| compound | symmetry | case | measured | method | remark | surface energy σ [J/m2] |
|---|---|---|---|---|---|---|
| TiMo2 | Fmmm, No. 69 | (0 1 0) surface, 4.6 Å film | - | PET-OMAD-S (machine-learned potential) | - | 2.5 |
| wurtzite ZnS | - | (11-20) surface, 7.7 Å film | - | Stillinger-Weber (force field) | - | 1.2 |
| CdHgSSe | R3m | (11-20) surface, 4.2 Å film | - | DFT (PBEsol) | - | 0.2 |
| LaGeSi | I-4m2 | (100) surface, 6.4 Å film | - | SevenNet-l3i5 (machine-learned potential) | - | 0.7 |
| MoN | P63/mmc, No. 194 | (10-10) surface, 5.0 Å film | - | DFT (PBE) | - | 1.8 |
| Hf4CN3 | R-3m, No. 166 | (11-20) surface, 4.8 Å film | - | PET-MAD-S 1.6 (machine-learned potential) | - | 3.3 |
| BCT-ZnO | - | (1 0 0) surface, 5.5 Å film | - | PET-MAD-S 1.6 (machine-learned potential) | - | 0.7 |
| LiBSe2 | P3m1 | (11-20) surface, 7.0 Å film | - | PET-MAD-S 1.6 (machine-learned potential) | - | -0.2 |
| Ru | - | (0001) surface, 6.4 Å film | - | DFT (r2SCAN) | - | 2.7 |
| PdSe2 | Pa-3 | (001) surface, 6.2 Å film | - | DFT (r2SCAN) | doubtful: it includes the strain energy of another functional's geometry | 0.3 |
| L10 NiFe | P4/mmm | (110) surface, 3.5 Å film | - | MACE-MPA-0 (machine-learned potential) | - | 2.1 |
| CuSc | Cmcm | (010) surface, 9.9 Å film | - | DFT (PBEsol) | - | 1.3 |
| Fe3Ni2 | Immm | (001) surface, 6.7 Å film | - | DFT (PBE) | - | 2.2 |
| ordered Hf1.5Ti0.5N | Amm2, No. 38 | (0 1 0) surface, 11.2 Å film | - | DFT (PBEsol) | - | 2.6 |
| Ga2NAs | R3m | (11-20) surface, 3.6 Å film | - | DFT (PBEsol) | - | 0.3 |
| beta-Ge3N4 | - | (0001) surface, 7.7 Å film | - | DFT (r2SCAN) | doubtful: it includes the strain energy of another functional's geometry | 2.3 |
| AuCoAs2 | P-3m1, No. 164 | (11-20) surface, 5.8 Å film | - | DFT (PBE) | - | 0.8 |
| fluorite CdF2 | Fm-3m, No. 225 | (1 1 0) surface, 3.8 Å film | - | DFT (PBEsol) | - | 0.5 |
| GeSiCSn | P3m1, No. 156 | (11-20) surface, 3.7 Å film | - | DFT (LDA) | doubtful: it includes the strain energy of another functional's geometry | 0.9 |
| TiN | - | (0 0 1) surface, 6.3 Å film | - | DFT (r2SCAN) | doubtful: it includes the strain energy of another functional's geometry | 1.4 |
| Na2Ag3Cl5 | C2/m, No. 12 | (0 1 0) surface, 7.9 Å film | - | DFT (r2SCAN) | doubtful: it includes the strain energy of another functional's geometry | 0.4 |
| Ge2Sb2Te5 | Cm, No. 8 | (0 1 0) surface, 6.1 Å film | - | DFT (PBE) | - | 0.1 |
| CdMgO2 | R-3m | (10-10) surface, 5.4 Å film | - | DFT (r2SCAN) | - | 1.8 |
| alpha-Zr | P63/mmc | (0001) surface, 12.8 Å film | Zr (α (hcp), P63/mmc): mean surface energy 1.9 J/m² | DFT (LDA) | doubtful: it includes the strain energy of another functional's geometry | 1.8 |
| NiCu | C2/m, No. 12 | (0 0 1) surface, 4.2 Å film | - | MACE-MPA-0 (machine-learned potential) | - | 1.6 |
| FeSi-type PtAl | - | (0 0 1) surface, 7.3 Å film | - | PET-OMat-S (machine-learned potential) | - | 1.4 |
| rocksalt AlN | - | (0 0 1) surface, 4.0 Å film | - | revPBE | doubtful: it includes the strain energy of another functional's geometry | 1.1 |
| ordered Ge0.5Si0.5O2 | Cmmm, No. 65 | (0 1 0) surface, 6.1 Å film | - | PBE+D3(BJ) | doubtful: it includes the strain energy of another functional's geometry | 1.1 |
| ordered Hg0.5Zn0.5Te | R3m, No. 160 | (11-20) surface, 4.4 Å film | - | PBE+D3 | doubtful: it includes the strain energy of another functional's geometry | 0.3 |
| PtNiSi2 | Pmc21, No. 26 | (0 1 0) surface, 17.6 Å film | - | DFT (PBE) | - | 2.0 |
| AlBSb2 | R3m | (11-20) surface, 8.0 Å film | - | DFT (PBEsol) | - | 0.5 |
| Ga3AlAs2Bi2 | Cm, No. 8 | (0 1 0) surface, 6.5 Å film | - | DFT (PBE) | - | 0.4 |